First-principles data

the reaction SiHF* → SiH* + F* on Si-terminated HfSi(210) (axes b < c < a) was studied in harmonic transition-state theory on RPBE//rev-vdW-DF2, where its log10 k_fwd (s⁻¹) at 200 °C equals 11.8, its log10 k_fwd (s⁻¹) at 300 °C equals 12.0, its log10 k_fwd (s⁻¹) at 400 °C equals 12.1 and its 300 °C reverse rate constant per site at unit coverages, log10(k/s⁻¹) equals 9.1.

the reaction Ru(C2H5)Cp(CO)2* → Ru(C2H4)Cp(CO)2* + H* on Ru(10-15) precovered with 1.8 (Cp) per nm² (slab cell with a surface area of 1.69 nm²) was studied in harmonic transition-state theory on optB88-vdW//rev-vdW-DF2 (remark: the same calculation in rev-vdW-DF2 missed its lab check on clean surfaces' barriers; the barrier may be far too high, as the path may not begin at the reactant's lowest pose; may be too fast, as any rise to the separated fragments isn't counted), where its log10 k_fwd (s⁻¹) at 200 °C equals 0.1, its log10 k_fwd (s⁻¹) at 300 °C equals 2.2, its log10 k_fwd (s⁻¹) at 400 °C equals 3.8 and its log10 of the reactive sticking coefficient at 300 °C, neglecting site blocking by the layer equals 0.0.